Formula, Case, Functional, Remark, "EB(Mo 3d5/2) (EF = 0, calibrated to one experimental line) [eV]", Mo 3d5/2 BE shift from the substrate signal [eV]
"p(2×1)-O/Mo(110) (0.5 ML, threefold hollow)", "surface Mo atom (bonded to O and 10 Mo, and to Ru of the adsorbate; 1.1 Å below the adsorbate-free surface's top heavy atom; one of 2 alike) beside reacted (benzene)(1,3-cyclohexadiene)ruthenium (split into C6H8Ru (on Mo and O) and C6H6 (with no bond to the surface)), surface coverage 0.89 nm⁻²", RPBE ΔSCF on r2SCAN+rVV10 geometries, "its lab check passed, but had no case like this; other products may be lower", 228.05, 0.15